Simulation summary

r2SCAN+rVV10 run on 4-atom Mg cluster on H-passivated Si(111) with one H per surface Si atom, lowest form found, unreacted with the surface (remark: this method missed its lab check; a larger cell may hold a lower, longer shape; rests on an intact structure that is metastable against reacting with the surface) finished: −E_form per atom of the adsorbed cluster, relative to isolated adatoms (positive = stable) = 0.41 eV, detachment energy of one atom to an isolated adatom = 0.80 eV, per-atom energy with the bulk metal as zero = 1.30 eV, mean adsorption energy per atom relative to free atoms (positive = exothermic) = 0.52 eV, fragmentation energy, N → 2 + 2 atoms, both fragments adsorbed = 1.23 eV
r2SCAN+rVV10 run on 4-atom Rh cluster on TiN(111) terminated by a complete O layer at the positions of the next N layer, lowest form found, unreacted with the surface (remark: this method missed its lab check; rests on an intact structure that is metastable against reacting with the surface; an idealized termination) finished: −E_form per atom of the adsorbed cluster, relative to isolated adatoms (positive = stable) = 0.82 eV, detachment energy of one atom to an isolated adatom = 1.62 eV, per-atom energy with the bulk metal as zero = 2.64 eV, mean adsorption energy per atom relative to free atoms (positive = exothermic) = 3.15 eV, fragmentation energy, N → 2 + 2 atoms, both fragments adsorbed = 2.50 eV
r2SCAN+rVV10 run on rhodium cluster containing 6 atoms on alpha-cristobalite SiO2(101), single silanol density 4.9 per nm², lowest form found, unreacted with the surface (remark: this method missed its lab check; may include a change of the surface itself) finished: −E_form per atom of the adsorbed cluster, relative to isolated adatoms (positive = stable) = 1.90 eV, per-atom energy with the bulk metal as zero = 2.62 eV, mean adsorption energy per atom relative to free atoms (positive = exothermic) = 3.17 eV
PBEsol run on 2-atom Rh nucleus on F-covered α-Al2O3(0001) with an areal density of 15.3 bridging F atoms per nm², lowest form found, unreacted with the surface (remark: the same calculation in r2SCAN+rVV10 missed its lab check) finished: −E_form per atom of the adsorbed cluster, relative to isolated adatoms (positive = stable) = 1.96 eV, detachment energy of one atom to an isolated adatom = 3.93 eV, per-atom energy with the bulk metal as zero = 4.70 eV, mean adsorption energy per atom relative to free atoms (positive = exothermic) = 1.98 eV